Computed values

When an O atom (bonded to 2 Ga and 1 Zn; 3.44 Å from the defect) at interstitial H (charge -1; as a hydroxyl; nearest metals Zn at 2.4 Å, Zn at 2.4 Å, Ga at 2.5 Å, In at 2.9 Å and Ga at 2.9 Å) in low-density non-crystalline InGaZnO4 (mass density 5.53 g/cm³) is calculated with LAK on r2SCAN geometries (remark: such values missed their lab check; a learned potential made the glass; metals trap two of the electrons, and in HSE06 such forms are almost never as stable as charge +1; includes a lasting rearrangement of the glass), the ¹⁷O quadrupolar coupling constant C_Q is 4.18 MHz.